Calculated properties

methylated a-SiO2 representing SiOCH, with surface densities of 2.8 nm⁻² for Si-CH3 and 1.4 nm⁻² for OH, inhibitor layer of 1,2,4-triazole (bound by triazole + OH* → C2H2N3* + H2O), simulation cell cross-section 1.45 nm² / ωB97M-V//r²SCAN+rVV10 (remark: r2SCAN+rVV10 missed its lab check on layers' densities and losses; another form might fill its gaps; one patch of a glass that a learned potential made; the slab may have a lower form; this layer may not form) / saturation uptake per unit area, until sites run out or further molecules gain over 0.6 eV less than the first: 0.7 molecules per nm²
amorphous Al2O3 with 7.2 OH per nm², inhibitor layer of benzenethiol (bound by PhSH + OH* → C6H5S* + H2O), 1.11 nm² cell / HSE06-D3(BJ)//r²SCAN+rVV10 (remark: r2SCAN+rVV10 missed its lab check on layers' densities and losses; one patch of a glass that a learned potential made; the full layer is unfavourable at 200 °C and 100 Pa; the slab has a lower form) / saturation uptake per unit area, until sites run out or further molecules gain over 0.6 eV less than the first: 3.6 molecules per nm²
a-Si3N4 with 4.3 NH2/nm² and 4.3 NH/nm², inhibitor layer of acetylacetone (enol) (bound by Hacac + NH2* → C5H7O2* + NH3), simulation cell cross-section 1.16 nm² / optB88-vdW//r²SCAN+rVV10 (remark: r2SCAN+rVV10 missed its lab check on layers' densities and losses; one patch of a glass that a learned potential made; the slab has a lower form; this layer may not form) / saturation uptake per unit area, until sites run out or further molecules gain over 0.5 eV less than the first: 3.4 molecules per nm²